Calculations on the (Mg_Hf + W_Hf) complex in baddeleyite-type HfO2 (charge -1, spin 1/2, about C1 symmetry, nucleus: Mg with 7 O at 2.04 to 2.46 Å, part of the defect, 3.19 Å from the atom with the most spin) with DD-PBE0 on HSE06 geometries (remark: the isotropic part lacks core polarization) yield a ²⁵Mg isotropic hyperfine coupling constant of -1.78 MHz and an anisotropic ²⁵Mg hyperfine coupling constant b (A∥ = a + 2b) of -0.19 MHz.

Calculations on Mg on Al's site next to Zn on Al's site in wurtzite AlN (P63mc) (charge -1, spin 1/2, about Cs symmetry, nucleus: Mg with 4 N at 2.00 to 2.07 Å, part of the defect, 2.05 Å from the atom with the most spin) with PBEsol on HSE06 geometries (remark: the isotropic part lacks core polarization) yield a ²⁵Mg isotropic hyperfine coupling constant of 2.75 MHz and an anisotropic ²⁵Mg hyperfine coupling constant b (A∥ = a + 2b) of -0.74 MHz.